First-principles data

According to rev-vdW-DF2, *SiHN(C(CH₃)(NCH₃))(CH₃) → *Me-amd + *SiH on CoSi₂(111) (Si-term.) (Me-amd: N,N'-dimethylacetamidinate) has a N-Si distance in the transition state (breaking bond) of 2.60 Å, a magnitude of the transition state's imaginary frequency (rigid slab) of 162 cm-1, a net Bader charge on the adsorbate in the transition state of -0.46 e and a zero-point correction to the forward barrier of -0.05 eV.